First-principles data

When monoclinic Dy5CsS8 in C2/m, No. 12 is calculated with r2SCAN+rVV10, the atomic volume is 26.8 Å³ per atom.